Computed values

monoclinic PdPtTe4 (P2/m), (001) in-plane biaxial strain of -1%
functional: PET-MAD-S 1.6 (machine-learned potential)
E_strain: 1.177 meV per atom
mean in-plane normal stress in the tension-positive convention: -0.716 GPa

orthorhombic CrN2Nb (Pmm2), uniaxial [001] strain of +1.2%
functional: CHGNet 0.3.0 (machine-learned potential)
E_strain: 0.926 meV per atom
tension-positive uniaxial stress: 2.355 GPa

rhombohedral Co3IrSi4 (R3), [0001], [1-100] shear strain component = +1.5%
functional: GFN1-xTB (tight binding)
E_strain: 0.585 meV per atom
shear stress component: 1.019 GPa

Sr2RuNbO6 (I4/m), +0.75% biaxial strain in the (001) plane
functional: MACE-MPA-0 (machine-learned potential)
E_strain: 0.987 meV per atom
mean in-plane normal stress in the tension-positive convention: 1.594 GPa